Computed values

triclinic AgIn24As7Se24 in P1 by r²SCAN+rVV10 => magnetic moment 0.0 μB per atom
monoclinic ZrSnO4 in P2/c by r²SCAN0 => magnetic moment 0.0 μB per atom
trigonal BiCuTe2 in P3m1 by r²SCANh => magnetic moment 0.0 μB per atom
cubic ScCo3C in Pm-3m by r²SCAN+rVV10 => magnetic moment 0.6 μB per atom
ZrOS in P213 by r²SCAN+rVV10 => magnetic moment 0.0 μB per atom
orthorhombic SrNd2BeO5 in Pna21 by r²SCAN (remark: 4f moments left out) => magnetic moment 0.0 μB per atom
cubic TaSn in P213 by r²SCAN => magnetic moment 0.0 μB per atom
Ba2C in C2/m by r²SCAN => magnetic moment 0.0 μB per atom
monoclinic BaZr(AsO4)2 in C2/m by r²SCAN+rVV10 => magnetic moment 0.0 μB per atom
monoclinic Ba8IrO2 in C2/m by r²SCAN+rVV10 (remark: the magnetic order is undecided) => magnetic moment 0.1 μB per atom
monoclinic Rb2B2Se7 in C2/c by r²SCAN => magnetic moment 0.0 μB per atom
orthorhombic Sc7SiS5 in Cmcm by r²SCAN => magnetic moment 0.0 μB per atom
hexagonal La4TeS3 in P63/mmc by r²SCAN+rVV10 => magnetic moment 0.0 μB per atom
tetragonal ScCoAl5 in P4/mmm by r²SCAN => magnetic moment 0.0 μB per atom
Sr6UO8 in Fm-3m by r²SCAN => magnetic moment 0.0 μB per atom
CaPtGa3 in I4mm by r²SCAN => magnetic moment 0.0 μB per atom
orthorhombic Ba(ClO3)2 in Fdd2 by HSE => magnetic moment 0.0 μB per atom
CaRu2Al2B in P4/mmm by GGA-PBEsol => magnetic moment 0.0 μB per atom
hexagonal Sr3Se2O9 in P63/mmc by r²SCAN => magnetic moment 0.0 μB per atom
2H-TaTe2 by r²SCAN+rVV10 (remark: the magnetic order is undecided) => magnetic moment 0.0 μB per atom
CsOsRe2Se4Cl3 in Cc by r²SCAN+rVV10 => magnetic moment 0.0 μB per atom
orthorhombic HfTa2C3 in Immm by r²SCAN+rVV10 => magnetic moment 0.0 μB per atom
monoclinic Ti6C3O2 in C2/m by r²SCAN => magnetic moment 0.0 μB per atom
Ca32Ti7MoN32 in P1 by r²SCANh (remark: the magnetic order is undecided) => magnetic moment 0.0 μB per atom
tetragonal UPd5Al2 in I4/mmm by r²SCAN (remark: the magnetic order is undecided) => magnetic moment 0.3 μB per atom
MgRu2Si in Fm-3m by r²SCAN => magnetic moment 0.0 μB per atom
rhombohedral Sc7In8NbF48 in R-3 by PBE0 (remark: the magnetic order is undecided) => magnetic moment 0.0 μB per atom
Nd5Ge3N in P63/mcm by r²SCAN (remark: 4f moments left out) => magnetic moment 0.0 μB per atom
3R-MoSe2 by r²SCAN+rVV10 => magnetic moment 0.0 μB per atom
rhombohedral Nd2Ru3Pd in R-3m by r²SCAN (remark: 4f moments left out) => magnetic moment 0.0 μB per atom
monoclinic Pr2Tb3Si4 in P21/c by r²SCAN (remark: 4f moments left out; the magnetic order is undecided) => magnetic moment 0.1 μB per atom
Mn2FeB2 in P4/mbm by r²SCAN => magnetic moment 1.3 μB per atom